compound  space group  system  experimental value  functional  remark  result
As2O3  P63mc, hexagonal  pressure: 12 GPa  As2O3 (monoclinic, P21/c) at ambient pressure: band gap 4.0 eV  B1WC  -  calculated lowest direct bandgap 2.420 eV; median optical transition energy 6.508 eV
PuSb  Fm-3m, cubic  +2.25% (001) biaxial strain  -  SevenNet-0 (machine-learned potential)  -  energy difference ΔE with respect to the unstrained lattice 12.52 meV atom⁻¹; ⟨σ_∥⟩ (tension positive) 2.970 GPa
Rb2K2AuBr2Cl  P2/m, monoclinic  -  -  DFT-PBEsol  -  atomic volume 37 Å³ per atom
BaBiSe2F  P4/nmm  -  -  DFT-HSE06  -  heat of formation -1.9 eV atom⁻¹
CuIrNiAl  Pmmm  -  -  DFT-r2SCAN  -  DOS near E_F (about ±0.2 eV) 0.425 states/eV per atom; ⟨v_F⟩ 3.887 10⁵ m/s; shear modulus (VRH average) 87.97 GPa; VRH-averaged elastic modulus E 233.0 GPa; Hill-averaged Poisson ratio 0.324; polycrystalline longitudinal elastic wave velocity v_l 5.428 km s⁻¹
ReFeAl  I4mm  -  -  SevenNet-l3i5 (machine-learned potential)  doubtful: it relaxed to a cell whose proportions differ from the given one's by over 8%  atomic volume 13 Å³ per atom
Cd2Sn3O8  C2/m, monoclinic  -  -  DFT-PBEsol  -  electron effective mass m* 0.21 m_0
FeCu2Co2Pt4  Cm, monoclinic  -  -  DFT-r2SCAN  -  net magnetization 0.9 Bohr magnetons per atom
Sc5RhNi4  P4/mmm, tetragonal  -  -  DFT-r2SCAN  -  volumetric mass density 5.894 g/cc; average nearest-neighbor distance 2.735 Å; lattice parameter a 3.164 Å; lattice parameter c 15.83 Å; mean Ni-site bond distance (CN = 8) 2.734 Å
K2HgSiSe4  I-42m, tetragonal  -  -  DFT (LDA)  -  heat of formation -0.8 eV atom⁻¹
Zr2CoIn8  P4/mmm, tetragonal  -  -  PET-OMat-S (machine-learned potential)  -  lowest ω_opt(Γ) (< 0 if imaginary) 49.76 cm⁻¹
PbZn2S3  P3m1  -  -  DFT-HSE06  -  heat of formation -0.7 eV atom⁻¹
Fe3Ni5  P4/mmm, tetragonal  -  -  MS2  -  DOS near E_F (about ±0.2 eV) 0.605 states/eV per atom; spin polarization ratio near the Fermi energy -52.02 %; highest spin moment of any atom 2.808 μ_B
C2H4N2S2  P21/c  -  -  HSE06+D3  -  atomic volume 13 Å³ per atom
Hf5ZrSe8  P1, triclinic  uniaxial [001] strain of -0.5%  -  DFT-PBEsol  -  atomic volume 21 Å³ per atom
Mn5Fe2Ni7  P4/mmm, tetragonal  -  -  DFT-PBEsol  -  lattice parameter a 2.923 Å; lattice parameter c 18.98 Å; volumetric mass density 8.159 g/cc; average nearest-neighbor distance 2.467 Å; shortest center-to-vertex distance in the Fe coordination polyhedron 2.411 Å; longest center-to-vertex distance in the Fe coordination polyhedron 2.923 Å
Ti2AlN MAX phase  -  uniaxial [0001] strain of -0.8%  unstrained Ti2AlN (MAX phase, P63/mmc): band gap 0 eV (a metal, no gap)  rSCAN  -  calculated band gap 0.0 eV
Co5Ni  Cmmm, orthorhombic  uniaxial [100] strain of +0.8%  -  EAM (force field)  -  atomic volume 11 Å³ per atom
Lu2Os2O7  Fd-3m, cubic  -  -  DFT-PBEsol  doubtful: two programs disagree under PBEsol  heat of formation -2.1 eV atom⁻¹
TiSn2S3Se3  R3, rhombohedral  uniaxial [11-20] strain of -1%  -  rev-vdW-DF2  -  energy difference ΔE with respect to the unstrained lattice 0.667 meV atom⁻¹; uniaxial stress (+ tensile, − compressive) -0.842 GPa
WCl6  R-3  +2.25% shear strain between [1-100] and [11-20]  -  rev-vdW-DF2  -  calculated lowest direct bandgap 1.588 eV
ScNiTiSi2  C2/m, monoclinic  -  -  DFT-r2SCAN  -  atomic volume 15 Å³ per atom
CuInSnTeSe3  P1, triclinic  -  -  DFT-PBEsol  -  calculated band gap 0.2 eV
Ti3CoBi  P21/m, monoclinic  -  -  DFT-HSE06  -  calculated band gap 0.0 eV
Mg2CdZnS4  P1, triclinic  -  -  DFT-PBEsol  doubtful: it relaxed to a cell whose proportions differ from the given one's by over 8%  energy relative to the R3m ordering -10.25 meV atom⁻¹
Mo2ZnO4  Fd-3m, cubic  +1.5% strain along the [110] axis, no transverse cell relaxation  -  DFT-r2SCAN  -  average nearest-neighbor distance 1.960 Å; shortest center-to-vertex distance in the O coordination polyhedron 1.893 Å; longest center-to-vertex distance in the O coordination polyhedron 2.124 Å
Ni2Fe2Co2Pd  Pm  Pm order with 46% unlike pairs  -  HSEsol  -  DOS near E_F (about ±0.4 eV) 0.376 states/eV per atom; spin polarization ratio near the Fermi energy -43.85 %; highest spin moment of any atom 3.236 μ_B
Mg3Cd2Zn3O8  Cm, monoclinic  -  -  SevenNet-0 (machine-learned potential)  -  atomic volume 13 Å³ per atom
Mg2Sn3ZnO6  Pm, monoclinic  -  -  rev-vdW-DF2  -  calculated band gap 1.4 eV
B2 SrO  -  pressure: 5 GPa  SrO (Fm-3m) at ambient pressure: band gap 5.8 eV  DFT-HSE06  -  calculated band gap 4.3 eV
Ca2MgAu2  Immm, orthorhombic  -  -  PET-OMat-S (machine-learned potential)  -  shear modulus (VRH average) 21.50 GPa; VRH-averaged elastic modulus E 56.43 GPa; Hill-averaged Poisson ratio 0.312; polycrystalline longitudinal elastic wave velocity v_l 3.448 km s⁻¹; polycrystalline shear wave velocity 1.801 km s⁻¹; Debye temperature from elastic constants 205.2 K
Ta3Y2S6  R32, rhombohedral  -  -  AM05  -  calculated band gap 0.0 eV